DFT results

When hexagonal GdGeZn [P6_3/mmc] is calculated with r2SCAN, the average volume per atom is 20.6 Å^3/atom.
We ran the Bethe-Salpeter equation for an X-ray absorption spectrum (on r2SCAN's bands) on fluorite-type strontium chloride and found that its Cl K-edge XANES first-peak cross section (BSE) is 0.30 Mb.
We ran r2SCAN+rVV10 on tetragonal pentamolybdenum trisilicide and found that its theoretical density is 8.28 g/cm³, its signed distance to the hull of all other phases (positive above) is -26 meV per atom, its energy of cohesion is 5.97 eV per atom and its total DOS at the Fermi energy is 0.49 per eV per atom. As measured, Mo5Si3 (I4/mcm) has a density of 8.2 g/cm³ (D8m).
When cubic perovskite BaNbO3 [Pm-3m] is calculated with r2SCAN, the ρph(300 K) along the best-conducting direction (r2SCAN) is 9.94 μΩ cm, the resistivity ratio of the least conductive to the most conductive direction at the r2SCAN level is 1.00, the ρph(77 K) from Ziman's formula with r2SCAN is 0.51 μΩ cm, the temperature coefficient of resistivity (TCR) due to electron-phonon scattering at room temperature, calculated with r2SCAN is 0.504 % per K, the Drude relaxation time at room temperature (r2SCAN) is 22.6 fs and the Drude plasma frequency calculated with r2SCAN is 4.67 eV.
We ran r2SCAN+U on CuNiMnO4 [Imma] (remark: without LO-TO splitting) and found that its highest-frequency Γ mode without LO–TO splitting is 670 cm^-1.
We ran r2SCAN on the (010) monoclinic iron(III) tantalate surface [P2/c] and found that its γ_surf is 0.86 J m-2.
When Nb6Co16Si7 [Fm-3m] is calculated with Meep, on r2SCAN, the wire-grid polarizer extinction ratio at 365 nm is 31.1 dB and the optical transmission through the wire-grid polarizer (WGP) at 365 nm is 67 %.
We ran r2SCAN+U on monoclinic Ba2FeO5Tl [C2/c] and found that its theoretical density is 6.75 g/cm³ and its signed distance to the hull of all other phases (positive above) is -7 meV per atom.